Simulation summary

ordered Sn<sub>0.5</sub>Ge<sub>2.5</sub>C (space group R3m) was studied in r2SCAN, where its a equals 3.732 Å, its cell parameter along the c axis equals 37.29 Å, its volumetric mass density equals 5.602 g/cm3, its average nearest-neighbor distance equals 2.131 Å, its shortest C–neighbor distance in the first coordination shell equals 1.533 Å and its maximum first-shell bond length around carbon equals 1.533 Å.

Within r2SCAN, ordered Mg<sub>0.5</sub>Zn<sub>0.5</sub>O (space group P-4m2) (under uniaxial strain of +1% in the [001] direction) is found to have an a of 3.226 Å, a cell parameter along the c axis of 4.547 Å, a volumetric mass density of 4.270 g/cm3, an average nearest-neighbor distance of 1.968 Å, a shortest Mg–neighbor distance in the first coordination shell of 1.962 Å and a maximum first-shell bond length around magnesium of 1.962 Å.

Within PBEsol, AuF<sub>6</sub>Lu (space group R-3) (remark: doubtful) is found to have an a of 5.816 Å and a cell parameter along the c axis of 14.60 Å.

Experimentally, unstrained Ru (hcp, P63/mmc) has a density of 12.1 g/cm³ (298 K). Experimentally, unstrained Ru (hexagonal, P63/mmc) has a = 2.706 Å (293 K). Ru (under uniaxial strain of +1.5% in the [0001] direction) was studied in r2SCAN, where its a equals 2.693 Å, its cell parameter along the c axis equals 4.333 Å, its volumetric mass density equals 12.34 g/cm3, its average nearest-neighbor distance equals 2.666 Å, its shortest Ru–neighbor distance in the first coordination shell equals 2.666 Å and its maximum first-shell bond length around ruthenium equals 2.693 Å.

Within r2SCAN, ordered Hg<sub>0.4</sub>Zn<sub>0.6</sub>S<sub>0.2</sub>Se<sub>0.8</sub> (space group R3m) (+2.4% equibiaxial strain in (11-20)) is found to have an a of 4.155 Å, a cell parameter along the c axis of 51.96 Å, a volumetric mass density of 6.201 g/cm3, an average nearest-neighbor distance of 2.499 Å, a shortest S–neighbor distance in the first coordination shell of 2.343 Å and a maximum first-shell bond length around sulfur of 2.582 Å.

Ba2IrZnO6 (space group Fm-3m) was studied in HSE06 (remark: not the ground state), where its a equals 8.087 Å, its volumetric mass density equals 7.890 g/cm3, its average nearest-neighbor distance equals 2.130 Å, its shortest Ir–neighbor distance in the first coordination shell equals 1.923 Å and its maximum first-shell bond length around iridium equals 1.923 Å.

Within r2SCAN, Cu<sub>2</sub>InPd (space group P4/mmm) is found to have an a of 3.907 Å, a cell parameter along the c axis of 3.825 Å, a volumetric mass density of 9.905 g/cm3 and an average nearest-neighbor distance of 2.734 Å.

As measured, O2V (P42/mnm) has a = 4.555, c = 2.851 Å (rutile, metallic phase, above 340 K transition) and a density of 4.65 g/cm³ (C4 (rutile type)). Within r2SCAN, rutile O<sub>2</sub>V (space group P4<sub>2</sub>/mnm) is found to have an a of 4.540 Å, a cell parameter along the c axis of 2.831 Å, a volumetric mass density of 4.721 g/cm3, an average nearest-neighbor distance of 1.910 Å, a shortest O–neighbor distance in the first coordination shell of 1.910 Å and a maximum first-shell bond length around oxygen of 1.928 Å.